* SiH3(NiPr2) adsorbed on an amorphous Al2O3 surface carrying 7.2 F per nm², undissociated, 0.90 molecules/nm²: RPBE-D3//r2SCAN+rVV10 (remark: not checked against measurements; one small patch, and a learned potential made the glass; the surface is metastable, as it has a lower form; a bond of the surface opens) adsorption energy, defined as E(adsorbate/surface) − E(surface) − E(free adsorbate) -1.19 eV
* atomic H adsorbate on Si(111) capped with one F per top Si atom, θ = 0.87 nm⁻²: ωB97M-V//r2SCAN+rVV10 (remark: not checked against measurements; an idealized termination; a bond of the surface opens) adsorption energy, defined as E(adsorbate/surface) − E(surface) − E(free adsorbate) -0.88 eV, adsorption energy with respect to 1/2 H2(g) 1.48 eV
* Ru(10-11) with adsorbed CH2CCH2: RPBE//rev-vdW-DF2 (remark: the same calculation in rev-vdW-DF2 missed its lab check) energy of adsorption (negative = exothermic) -1.69 eV, formation energy w.r.t. CH4(g) + H2(g) 3.15 eV
* N2H4 on fluorinated monoclinic HfO2(-111) with 18.3 F/nm², undissociated, 0.76 molecules/nm²: rev-vdW-DF2//r2SCAN+rVV10 (remark: not checked against measurements; the surface is metastable, as it has a lower form; a bond of the surface opens) adsorption energy, defined as E(adsorbate/surface) − E(surface) − E(free adsorbate) -1.48 eV